zinc-blende GeSi [F-43m], interstitial Fe by r2SCAN meta-GGA (remark: a lower state may be missing) => number of unpaired spins in charge state +1 3, number of unpaired spins in charge state 0 2, on-site magnetic moment of Fe in the +1 charge state, integrated over the PAW sphere 2.56 Bohr magnetons, on-site magnetic moment of Fe in the 0 charge state, integrated over the PAW sphere 2.06 Bohr magnetons
wurtzite GaN [P63mc], interstitial Co by r2SCAN meta-GGA (remark: a lower state may be missing) => number of unpaired spins in charge state +2 3, number of unpaired spins in charge state +1 2, number of unpaired spins in charge state 0 1, on-site magnetic moment of Co in the +2 charge state, integrated over the PAW sphere 2.36 Bohr magnetons, on-site magnetic moment of Co in the +1 charge state, integrated over the PAW sphere 1.75 Bohr magnetons, on-site magnetic moment of Co in the 0 charge state, integrated over the PAW sphere 0.94 Bohr magnetons
rhombohedral germanium monotelluride, Ni incorporated on the Ge sublattice (Ni<sub>Ge</sub>) by r2SCAN+rVV10 => number of unpaired spins in charge state 0 2, number of unpaired spins in charge state -2 0.0, on-site magnetic moment of Ni in the 0 charge state, integrated over the PAW sphere 1.23 Bohr magnetons
C [Fd-3m], interstitial Mg by r2SCAN meta-GGA (remark: a lower state may be missing) => number of unpaired spins in charge state +2 0.0, number of unpaired spins in charge state +1 1, number of unpaired spins in charge state 0 0.0, on-site magnetic moment of Mg in the +1 charge state, integrated over the PAW sphere 0.03 Bohr magnetons
gamma-InSe [R3m], interstitial Ti by r2SCAN+rVV10 (remark: the spin is unsure; a lower state may be missing) => number of unpaired spins in charge state +2 2, number of unpaired spins in charge state +1 3, on-site magnetic moment of Ti in the +2 charge state, integrated over the PAW sphere 1.59 Bohr magnetons, on-site magnetic moment of Ti in the +1 charge state, integrated over the PAW sphere 1.83 Bohr magnetons
alpha-Ga2O3 [R-3c], interstitial F by r2SCAN meta-GGA (remark: a lower state may be missing; the spin is unsure) => number of unpaired spins in charge state +3 0.0, number of unpaired spins in charge state +1 0.0, number of unpaired spins in charge state -1 0.0
zinc-blende AlAs [F-43m], interstitial B by r2SCAN meta-GGA (remark: the spin is unsure; a lower state may be missing) => number of unpaired spins in charge state +1 0.0, number of unpaired spins in charge state 0 1, number of unpaired spins in charge state -1 0.0, on-site magnetic moment of B in the 0 charge state, integrated over the PAW sphere 0.27 Bohr magnetons
w-aluminum nitride, Ce incorporated on the Al sublattice (Ce<sub>Al</sub>) by r2SCAN meta-GGA (remark: the spin is unsure) => number of unpaired spins in charge state +1 0.0, number of unpaired spins in charge state 0 1, number of unpaired spins in charge state -1 2, on-site magnetic moment of Ce in the 0 charge state, integrated over the PAW sphere 0.85 Bohr magnetons, on-site magnetic moment of Ce in the -1 charge state, integrated over the PAW sphere 1.23 Bohr magnetons
zinc-blende ZnTe, Ge incorporated on the Te sublattice (Ge<sub>Te</sub>) by r2SCAN+rVV10 (remark: the spin is unsure) => number of unpaired spins in charge state +1 1, number of unpaired spins in charge state -1 1, number of unpaired spins in charge state -2 0.0, on-site magnetic moment of Ge in the +1 charge state, integrated over the PAW sphere 0.19 Bohr magnetons
HfZrO4 [P-1], Ti on Zr's site, an ordered alloy by r2SCAN meta-GGA (remark: the spin is unsure) => number of unpaired spins in charge state 0 0.0, number of unpaired spins in charge state -1 1, number of unpaired spins in charge state -2 2, on-site magnetic moment of Ti in the -1 charge state, integrated over the PAW sphere 0.88 Bohr magnetons, on-site magnetic moment of Ti in the -2 charge state, integrated over the PAW sphere 1.43 Bohr magnetons
3C-silicon carbide, La incorporated on the C sublattice (La<sub>C</sub>) by r2SCAN meta-GGA => number of unpaired spins in charge state +5 0.0, number of unpaired spins in charge state +4 1, number of unpaired spins in charge state +3 0.0, number of unpaired spins in charge state +2 1, number of unpaired spins in charge state +1 0.0, number of unpaired spins in charge state 0 1
GeSi3 [P-4m2], interstitial N, an ordered alloy by r2SCAN meta-GGA (remark: the spin is unsure; a lower state may be missing) => number of unpaired spins in charge state +1 0.0, number of unpaired spins in charge state 0 1, number of unpaired spins in charge state -1 0.0, on-site magnetic moment of N in the 0 charge state, integrated over the PAW sphere 0.02 Bohr magnetons
monoclinic zirconium dioxide, interstitial N atom (N<sub>i</sub>) by r2SCAN meta-GGA (remark: the spin is unsure; a lower state may be missing; the guest may have taken a host atom's site) => number of unpaired spins in charge state -3 0.0
cubic gallium(III) arsenide, interstitial Ta atom (Ta<sub>i</sub>) by r2SCAN meta-GGA (remark: the spin is unsure; a lower state may be missing) => number of unpaired spins in charge state +2 3, number of unpaired spins in charge state +1 2, number of unpaired spins in charge state 0 1, on-site magnetic moment of Ta in the +2 charge state, integrated over the PAW sphere 1.45 Bohr magnetons, on-site magnetic moment of Ta in the +1 charge state, integrated over the PAW sphere 0.95 Bohr magnetons, on-site magnetic moment of Ta in the 0 charge state, integrated over the PAW sphere 0.50 Bohr magnetons
sinoite (disilicon dinitride oxide), interstitial W atom (W<sub>i</sub>) by r2SCAN meta-GGA (remark: the spin is unsure; a lower state may be missing) => number of unpaired spins in charge state +2 2, number of unpaired spins in charge state +1 3, number of unpaired spins in charge state 0 2, number of unpaired spins in charge state -1 1, number of unpaired spins in charge state -2 0.0, number of unpaired spins in charge state -3 1
HfSiO<sub>4</sub> (hafnium orthosilicate) [I4<sub>1</sub>/amd], interstitial Ru atom (Ru<sub>i</sub>) by r2SCAN meta-GGA (remark: the spin is unsure; a lower state may be missing) => number of unpaired spins in charge state -4 0.0, on-site magnetic moment of Ru in the +4 charge state, integrated over the PAW sphere 1.45 Bohr magnetons, on-site magnetic moment of Ru in the +3 charge state, integrated over the PAW sphere 0.80 Bohr magnetons, on-site magnetic moment of Ru in the +1 charge state, integrated over the PAW sphere 0.80 Bohr magnetons
ferroelectric LN, Y incorporated on the Nb sublattice (Y<sub>Nb</sub>) by r2SCAN meta-GGA => number of unpaired spins in charge state +4 0.0, number of unpaired spins in charge state +2 0.0, number of unpaired spins in charge state -1 1, number of unpaired spins in charge state -2 0.0
zircon (ZrSiO<sub>4</sub>), Ir incorporated on the Zr sublattice (Ir<sub>Zr</sub>) by r2SCAN meta-GGA (remark: the spin is unsure) => number of unpaired spins in charge state +2 1, number of unpaired spins in charge state +1 0.0, number of unpaired spins in charge state 0 1, number of unpaired spins in charge state -1 0.0, number of unpaired spins in charge state -3 0.0, on-site magnetic moment of Ir in the +2 charge state, integrated over the PAW sphere 0.45 Bohr magnetons
B-Ta2O5 [C2/c], Si on Ta's site by r2SCAN meta-GGA (remark: the spin is unsure) => number of unpaired spins in charge state +3 2, number of unpaired spins in charge state -1 0.0, on-site magnetic moment of Si in the +3 charge state, integrated over the PAW sphere 0.00 Bohr magnetons
In3AlAs4 [P-43m], interstitial C, an ordered alloy by r2SCAN+rVV10 (remark: the spin is unsure; a lower state may be missing) => number of unpaired spins in charge state +2 0.0, number of unpaired spins in charge state +1 1, number of unpaired spins in charge state 0 2, on-site magnetic moment of C in the +1 charge state, integrated over the PAW sphere 0.34 Bohr magnetons, on-site magnetic moment of C in the 0 charge state, integrated over the PAW sphere 0.51 Bohr magnetons
tetragonal BTO, Fe incorporated on the Ti sublattice (Fe<sub>Ti</sub>) by r2SCAN meta-GGA (remark: the perfect host is probably unstable at 0 K) => number of unpaired spins in charge state +1 3, number of unpaired spins in charge state 0 4, number of unpaired spins in charge state -1 5, number of unpaired spins in charge state -2 4, on-site magnetic moment of Fe in the +1 charge state, integrated over the PAW sphere 2.47 Bohr magnetons, on-site magnetic moment of Fe in the 0 charge state, integrated over the PAW sphere 3.30 Bohr magnetons
1T-HfS2 [P-3m1], Ge on Hf's site by r2SCAN+rVV10 => number of unpaired spins in charge state +2 0.0, number of unpaired spins in charge state 0 0.0, number of unpaired spins in charge state -1 1, number of unpaired spins in charge state -2 0.0, on-site magnetic moment of Ge in the -1 charge state, integrated over the PAW sphere 0.19 Bohr magnetons
hexagonal cadmium selenide, Sn incorporated on the Se sublattice (Sn<sub>Se</sub>) by r2SCAN+rVV10 (remark: the spin is unsure) => number of unpaired spins in charge state +4 0.0, number of unpaired spins in charge state +2 0.0, number of unpaired spins in charge state +1 3, number of unpaired spins in charge state 0 2, number of unpaired spins in charge state -1 1, on-site magnetic moment of Sn in the +1 charge state, integrated over the PAW sphere 0.79 Bohr magnetons
alpha-aluminium fluoride [R-3c], In incorporated on the Al sublattice (In<sub>Al</sub>) by r2SCAN meta-GGA => number of unpaired spins in charge state 0 0.0, number of unpaired spins in charge state -1 1, number of unpaired spins in charge state -2 0.0, on-site magnetic moment of In in the -1 charge state, integrated over the PAW sphere 0.47 Bohr magnetons
Al<sub>7</sub>InN<sub>8</sub> [Cm], interstitial B atom (B<sub>i</sub>), alloy with an ordered atomic arrangement by r2SCAN meta-GGA (remark: the spin is unsure; a lower state may be missing) => number of unpaired spins in charge state +3 0.0, number of unpaired spins in charge state +2 1, number of unpaired spins in charge state +1 0.0, number of unpaired spins in charge state 0 1, on-site magnetic moment of B in the +2 charge state, integrated over the PAW sphere 0.30 Bohr magnetons, on-site magnetic moment of B in the 0 charge state, integrated over the PAW sphere 0.20 Bohr magnetons
orthorhombic tantalum(V) nitride, Fe incorporated on the Ta sublattice (Fe<sub>Ta</sub>), Wyckoff 4c, CN = 6 (N), d<sub>avg</sub> = 2.08 Å by r2SCAN meta-GGA => number of unpaired spins in charge state +4 3, number of unpaired spins in charge state -2 5, number of unpaired spins in charge state -3 4, on-site magnetic moment of Fe in the +4 charge state, integrated over the PAW sphere 2.90 Bohr magnetons, on-site magnetic moment of Fe in the -2 charge state, integrated over the PAW sphere 3.90 Bohr magnetons, on-site magnetic moment of Fe in the -3 charge state, integrated over the PAW sphere 3.53 Bohr magnetons
2H-tungsten diselenide [P6<sub>3</sub>/mmc], interstitial As atom (As<sub>i</sub>) by r2SCAN+rVV10 (remark: the spin is unsure; a lower state may be missing) => number of unpaired spins in charge state +2 1, number of unpaired spins in charge state 0 1, number of unpaired spins in charge state -1 0.0, on-site magnetic moment of As in the +2 charge state, integrated over the PAW sphere 0.29 Bohr magnetons, on-site magnetic moment of As in the 0 charge state, integrated over the PAW sphere 0.00 Bohr magnetons
monoclinic HfO2 [P21/c], interstitial Ru by r2SCAN meta-GGA (remark: the spin is unsure; a lower state may be missing) => number of unpaired spins in charge state +5 1, number of unpaired spins in charge state +4 2, number of unpaired spins in charge state +3 1, number of unpaired spins in charge state +2 0.0, number of unpaired spins in charge state +1 1, number of unpaired spins in charge state 0 0.0
c-boron nitride, Ru incorporated on the B sublattice (Ru<sub>B</sub>) by r2SCAN meta-GGA (remark: the spin is unsure) => number of unpaired spins in charge state +2 1, number of unpaired spins in charge state +1 0.0, number of unpaired spins in charge state 0 1, number of unpaired spins in charge state -1 2, number of unpaired spins in charge state -2 3, on-site magnetic moment of Ru in the +2 charge state, integrated over the PAW sphere 0.69 Bohr magnetons
2H-molybdenum disulphide [P6<sub>3</sub>/mmc], Ir incorporated on the Mo sublattice (Ir<sub>Mo</sub>) by r2SCAN+rVV10 (remark: the spin is unsure) => number of unpaired spins in charge state +1 0.0, number of unpaired spins in charge state 0 1, number of unpaired spins in charge state -1 0.0, on-site magnetic moment of Ir in the 0 charge state, integrated over the PAW sphere 0.17 Bohr magnetons
β-silicon nitride, interstitial Cr atom (Cr<sub>i</sub>) by r2SCAN meta-GGA (remark: a lower state may be missing) => number of unpaired spins in charge state +3 3, number of unpaired spins in charge state +2 4, number of unpaired spins in charge state +1 5, on-site magnetic moment of Cr in the +3 charge state, integrated over the PAW sphere 2.91 Bohr magnetons, on-site magnetic moment of Cr in the +2 charge state, integrated over the PAW sphere 3.40 Bohr magnetons, on-site magnetic moment of Cr in the +1 charge state, integrated over the PAW sphere 3.86 Bohr magnetons
MgO (magnesia) [Fm-3m], Sb incorporated on the Mg sublattice (Sb<sub>Mg</sub>) by r2SCAN meta-GGA => number of unpaired spins in charge state +3 0.0, number of unpaired spins in charge state +1 0.0, number of unpaired spins in charge state 0 1, number of unpaired spins in charge state -1 0.0, on-site magnetic moment of Sb in the 0 charge state, integrated over the PAW sphere 0.26 Bohr magnetons